{"formula": "GeSiC", "sg": "Imm2", "case": "(010) surface, 6.8 Å film", "xc": "PBE+D3(BJ)", "work function φ [eV]": 4.81}
{"formula": "C2Cr3N4Ti3", "sg": "P3m1, No. 156", "xc": "DFT (LDA)", "lattice parameter along the a axis [Å]": 2.922, "c-axis lattice parameter [Å]": 13.99}
{"formula": "IrPt", "sg": "P4/mmm", "xc": "DFT-PBE", "DOS within ~0.4 eV of E_F [states/eV per atom]": 1.287}
{"formula": "ZrSSe", "sg": "P3m1", "xc": "vdW-DF-C09", "calculated smallest valence-to-conduction band gap at the same k-point [eV]": 1.167}
{"formula": "AsCa8I4P2Sb", "sg": "P-1, No. 2", "xc": "PET-OMat-S (machine-learned potential)", "E_f [eV atom⁻¹]": -1.41}
{"formula": "ordered W0.25Mo0.75S0.25Se1.75", "sg": "Cm, No. 8", "case": "2D slab, 1 ML", "xc": "r2SCAN+D3(BJ)", "cleavage energy E_cl [J m⁻²]": 0.44}
{"formula": "ordered In0.8Ga0.2P(11-20) surface", "sg": "R3m, No. 160", "case": "thickness t = 6.1 Å", "xc": "DFT-PBEsol", "conduction band minimum below the vacuum level [eV]": 4.73}
{"formula": "AsGa3P2", "sg": "Cm, No. 8", "case": "neutral point defect Li_{i}, 36-atom supercell, elemental reference states", "xc": "PET-OMat-S (machine-learned potential)", "E_form [eV]": -0.29}
{"formula": "Al3Co2Ir", "sg": "P-3m1, No. 164", "xc": "MACE-MPA-0 (machine-learned potential)", "Hill shear modulus [GPa]": 106.7, "Young's modulus (Voigt–Reuss–Hill average) [GPa]": 272.7, "maximum zone-centre phonon frequency ω_max of the modelled cell [1/cm]": 348.0, "E_mix (ref. CoAl and IrAl, both Pm-3m) [meV/atom]": 6.911, "ν_H": 0.278, "longitudinal sound velocity v_l (polycrystalline) [km/s]": 6.315}
{"formula": "MgO6Sb2", "sg": "P42/mnm, No. 136", "case": "neutral point defect Sb_{Mg}, 36-atom supercell, elemental reference states", "xc": "DFT-PBEsol", "remark": "doubtful", "E_form [eV]": 6.31}
{"formula": "CN2V2Zr(11-20) surface", "sg": "P3m1, No. 156", "case": "thickness t = 4.5 Å", "xc": "DFT-PBEsol", "DOS within ~0.2 eV of E_F [states/eV per atom]": 0.664}
{"formula": "B2CoFe", "sg": "I-4m2, No. 119", "xc": "MACE-MPA-0 (machine-learned potential)", "remark": "without LO-TO splitting", "highest-frequency Γ mode without LO–TO splitting [1/cm]": 739}